DFT results

At the r2SCAN on r2SCAN+rVV10 geometries level, a surface Ir atom (bonded to 9 Ir, and to 2 C of the adsorbate; level with the adsorbate-free surface's top heavy atom; one of 2 alike) beside intact adsorbed benzotriazole on bare Ir(111) (coverage 0.98 per nm²) shows a Bader charge of Ir (ground state) of 0.02 e, a Bader charge of Ir (with the core hole, counting its charge) of -0.14 e and a range of the initial-state Ir 4f7/2 shifts over the like atoms (highest less lowest) of 0.09 eV.